gas-phase dissociative electron attachment e⁻ + TMCTS → C3H13O4Si4⁻ (SMILES C[SiH]1O[SiH]O[SiH](C)O[SiH](C)O1) + CH3, parent molecule: 2,4,6,8-tetramethylcyclotetrasiloxane by r²SCAN-D4//ωB97X-D3(BJ) (remark: not checked against measurements) → thermochemical threshold energy at 0 K 2.32 eV
Σ37 (743)[-111] symmetric tilt grain boundary in diamond-cubic Si by r2SCAN (remark: may depend on the cell's size) → radius of the largest interstitial hole, to the nearest nucleus 2.88 Å
reaction CH<sub>2</sub>CCH(a) → CHCCH(a) + H(a) on IrSi(011), Si termination, b < a < c axis convention by optB88-vdW//rev-vdW-DF2 (remark: the same calculation in rev-vdW-DF2 missed its lab check) → activation barrier from the adsorbed reactant 1.13 eV
N dangling bond (backed by three Ga) with O in place of the N near the interface of SiO2 on the polar faces of Al0.25Ga0.75N, 1.1 Å into the Al0.25Ga0.75N from interface 2, the N face, (000-1), of Al0.25Ga0.75N against SiO2 by HSE06 (remark: one site in one model) → net spin moment (charge state 0) 0.00 μB, length of the O atom's shortest bond, to Ga (charge state 0) 1.875 Å, intrinsic atomic orbital (IAO) charge of the O atom (charge state 0) -0.74 e
Al<sub>2</sub>O<sub>3</sub> on the As-terminated GaAs(001) surface, Al atom (bonded to 6 O at 1.84 to 2.03 Å; 6.1 Å into the amorphous Al2O3 from the interface) in a stack by r²SCAN ΔSCF on HSE06 geometries (remark: atoms' shifts narrowly missed their lab check; one small model of the interface; the frozen core made Al's shifts 12% off in test molecules) → core-level Al 2p binding-energy shift (relative to the mean line inside the amorphous Al2O3) 0.00 eV
β-Ca by RPBE (remark: not checked against measurements; the lattice has imaginary phonons at 295 K in one or more functionals) → ballistic conductance per area (across the (001) plane) 0.642 ×10¹⁵ S/m², ballistic conductance per area (across the (110) plane) 0.626 ×10¹⁵ S/m², ballistic conductance per area (across the (111) plane) 0.599 ×10¹⁵ S/m², ballistic conductance per area (mean over all planes) 0.627 ×10¹⁵ S/m²
the reaction Ru(dmpd)2(g) + 9 H2(g) → Ru(s) + 4 C2H4(g) + 6 CH4(g), dmpd: 2,4-dimethylpentadienyl by r²SCAN+rVV10//rev-vdW-DF2 (remark: this method missed its lab check, putting depositions too far uphill) → electronic reaction energy -5.16 eV, reaction free energy with each gas at 1 bar (200 °C) -5.24 eV, reaction free energy with each gas at 1 bar (300 °C) -5.48 eV, reaction free energy with each gas at 1 bar (400 °C) -5.68 eV
dissociation of adsorbed CH into adsorbed C and H atoms on the Al/Ir-terminated IrAl(110) surface by optB88-vdW//rev-vdW-DF2 (remark: not checked against measurements) → reaction energy (each species adsorbed separately) 0.33 eV
bare Rh(111), C atom (bonded to H and 2 C, and to Rh of the surface; one of 4 alike) of intact adsorbed benzotriazole, coverage 1.01 per nm² by r²SCAN on r²SCAN+rVV10 geometries → Bader charge of C (ground state) -0.02 e, Bader charge of C (with the core hole, counting its charge) -1.11 e, adsorbate's gain of Bader electrons with the core hole (which overstates the charge transfer) 0.89, range of the initial-state C 1s shifts over the like atoms (highest less lowest) 0.16 eV
bare NiSi(010) slab (Miller indices referred to the Pnma cell with b shortest), etch step CH3F(g) → CH3 (on 2 Ni) + F (on 1 Si) (CH3F breaking its C-F bond), 1.13 nm² cell by r²SCAN+rVV10 (remark: the surface is metastable, as it has a lower form) → F-C distance at the transition state (a bond that the reaction breaks) 1.77 Å, lower bound on the transition state's imaginary frequency 888 cm-1
dissociative electron capture by gaseous CrO<sub>2</sub>F to give CrO<sub>2</sub> + F⁻ by B2GP-PLYP-D3(BJ)//ωB97X-D3(BJ) (remark: not checked against measurements; the double hybrid and the other functionals disagree; spin-contaminated) → thermochemical threshold energy at 0 K -0.02 eV
an isolated pair of neutral Y and Au atoms, lowest electronic state found, spin-unrestricted by scalar-relativistic r²SCAN (remark: spin-contaminated, so the true ground state's may differ) → net number of unpaired spins (1.8 Å apart) 0.00, net number of unpaired spins (2 Å apart) 0.00, net number of unpaired spins (2.2 Å apart) 0.00
NaCl-type GaN with calcium substituting for 12.5% of the cations and charge-balancing vacancies at 4.17% of the nitrogen positions, stress-free, one quasi-random Ga42Ca6N46 cell by HSE06 on r²SCAN+rVV10 geometries (remark: this method missed its lab check) → calculated band gap (counting any defect levels) 2.18 eV
CH<sub>3</sub> loss from Si(CH<sub>3</sub>)(OC(CF<sub>3</sub>)(CHC(CF<sub>3</sub>)(O)))* on Cu(111) to give SiOC(CF<sub>3</sub>)(CHC(CF<sub>3</sub>)(O))* and CH<sub>3</sub>* by harmonic transition-state theory on r²SCAN+rVV10//rev-vdW-DF2 (remark: the same calculation in rev-vdW-DF2 missed its lab check on barriers) → log10 of the forward rate constant in s⁻¹ (200 °C) -5.6, log10 of the forward rate constant in s⁻¹ (300 °C) -2.4, log10 of the forward rate constant in s⁻¹ (400 °C) -0.1, log10 of the backward rate constant in s⁻¹ (300 °C, per site at unit coverages) 8.0
decomposition of surface-bound CH<sub>2</sub>NC(CH<sub>3</sub>)NC to surface-bound CHNC(CH<sub>3</sub>)NC and hydrogen adatom on Ir(111) by r²SCAN+rVV10//rev-vdW-DF2 (remark: not checked against measurements) → reaction energy (each species adsorbed separately) -0.20 eV
aqueous-phase deprotonation step [Ru(OH)<sub>4</sub>(H<sub>2</sub>O)<sub>2</sub>] → [Ru(OH)<sub>5</sub>(H<sub>2</sub>O)]⁻ + H⁺ by ωB97M-V/SMD//B3LYP-D4 with no outer waters and a literature proton hydration energy (remark: this method missed its lab check; the method's mean absolute error on like measurements is 4.1 log units) → pKa at 25 °C 6.5, standard Gibbs energy of reaction at 25 °C 37.0 kJ/mol
4H-SiC(0001):H (one Si–H bond per topmost Si), Mo(CO)6 adsorbed, 0.98 nm² cell, gas at 10 Pa by transition-state theory on rev-vdW-DF2//r²SCAN+rVV10 (remark: not checked against measurements; on the hexagonally stacked one of this polytype's two terraces) → log10 of the equilibrium fractional coverage by the intact molecule, ignoring reactions (250 °C) -10.7
Σ3 (110) twist grain boundary in bcc W by r2SCAN (remark: not checked against measurements) → work of separation 6.17 J/m²
gaseous Al(tBu)2⁻, singlet, anion of: bis(tert-butyl)aluminium by ωB97X-D3(BJ) → Hirshfeld charge on the Al atom -0.09 e, Hirshfeld charge on each tert-butyl ligand -0.45 e
gas-phase dissociative ionization e⁻ + HfCpF → HfF⁺ + Cp + 2 e⁻ by CCSD(T)//ωB97X-D3(BJ) (remark: not checked against measurements) → thermochemical threshold energy at 0 K 11.44 eV
amorphous In-Ga oxide (In:Ga = 2:1), O atom (bonded to 4 In; 2.64 Å from the defect) at interstitial H (charge -1; as H on metal; nearest metals In at 1.9 Å, In at 1.9 Å, In at 2.8 Å, In at 3.0 Å and In at 3.3 Å) by r2SCAN (remark: not checked against measurements; a learned potential made the glass; usually not the lowest form at this charge; includes a lasting rearrangement of the glass; without the cell's charged background, about 0.2 eV higher per unit of positive charge; with the core hole its sign may differ) → initial-state O 1s binding-energy shift (relative to its element's mean in the defect-free film) 0.30 eV, initial-state O 1s binding-energy shift (relative to the same atom without the defect) -0.01 eV
amorphous indium gallium zinc oxide with an atomic ratio of In:Ga:Zn = 5:1:3, In atom (bonded to 6 O; 2.79 Å from the defect) at interstitial H (charge +1; as a hydroxyl; nearest metals Zn at 2.4 Å, In at 2.5 Å, In at 2.8 Å, In at 3.0 Å and In at 3.1 Å) by LAK on r²SCAN geometries (remark: such values missed their lab check, which had only other elements; a learned potential made the glass) → quadrupole coupling C_Q of ¹¹⁵In 189 MHz
gas-phase dissociative ionization e⁻ + AlHMeCl → AlHMe⁺ + Cl + 2 e⁻ by PBE0-D3(BJ)//ωB97X-D3(BJ) (remark: not checked against measurements) → thermochemical threshold energy at 0 K 11.76 eV
wet-etch step in which aqueous F⁻ breaks the Ge-Si bond of the SiGe cluster model Ge(OH)<sub>2</sub>F-SiH<sub>3</sub>, 3 further explicit waters, etchant at 1 mol/L, associative path by ωB97M-V/C-PCM//B3LYP-D4 (remark: this method missed its lab check) → Gibbs energy of the reactant complex relative to the separated reactants (25 °C) 13.2 kJ/mol, Gibbs energy of the first intermediate relative to the separated reactants (adduct, 25 °C) -7.0 kJ/mol, Gibbs energy of the second transition state relative to the separated reactants (Ge-Si breaks, 25 °C) 142.4 kJ/mol, Gibbs energy of the second intermediate relative to the separated reactants (with the bond broken and a new group on the center, 25 °C) 139.4 kJ/mol, Gibbs energy of the product complex relative to the separated reactants (25 °C) -35.6 kJ/mol